{"compound": "amorphous SiBCN (hydrogen content 8 at.%, cell composition Si28B24N54C8H10)", "system": "reaction B-N + H2O → B-OH + H-N of one molecule with one B-N bond, at one 1.51 Å bond picked as typical, with the attacked B bonded to 2 N and 1 C, and the leaving N to 1 B and 2 Si at angles of 124° and 140° to the bond", "method": "PBE0-D3(BJ) on r2SCAN+rVV10 geometries", "remark": "not checked against measurements; the glass is a bond-switching model; this glass's gap and easiest reactions may be those of defects", "pre-reaction complex (PRC) formation energy from the free gas molecule and the empty glass host [eV]": -0.50}
{"compound": "one Ti atom on free-standing monolayer h-BN with a single N vacancy", "method": "rev-vdW-DF2 on r2SCAN+rVV10 geometries", "remark": "not checked against measurements; a trap on the path costs more to leave", "penetration barrier from above, relative to the landing site [eV]": 1.93, "crossing barrier from the lower face to the upper face, with the landed adatom as initial state [eV]": 1.93}